formula	space group	case	functional	remark	result
BaMg2O3	Immm	+0.8% biaxial strain in the (100) plane	DFT (r2SCAN)	without LO-TO splitting	highest zone-center phonon frequency 519 cm⁻¹
Zn₂Cd₄SeS₃Te₂	#5	-	Stillinger-Weber (force field)	-	shear modulus (Hill average) 26.71 GPa; Young's modulus (Hill average) 69.69 GPa; highest zone-centre vibration of the computed cell 411.0 cm⁻¹; energy of mixing from Cd2ZnS2Te and Cd2ZnSe2Te in the I-4m2 structure 3.830 meV/atom; Poisson's ratio (Hill average) 0.305; longitudinal speed of sound in a polycrystal 4.223 km/s
Al₂SeS	#156	-	BEEF-vdW	-	calculated band gap 1.79 eV
ZnSrO₂	#166	-	DFT (PBEsol)	-	elastic constant C13 51.95 GPa; elastic constant C33 191.1 GPa; elastic constant C44 3.60 GPa; Poisson's ratio (Hill average) 0.400
Al₃CoIr₂	#123	-	PET-OMat-S (machine-learned potential)	-	bulk modulus 209 GPa
PdCuAs	#129	-	HISS	-	density of states within about 0.2 eV of the Fermi level 0.342 states/eV per atom
RbNaSe	#129	-	DFT (r2SCAN)	-	formation energy -1.02 eV per atom
Au₄H₄SeS₃	#8	-	HSE06+D3(BJ)	-	formation energy -0.10 eV per atom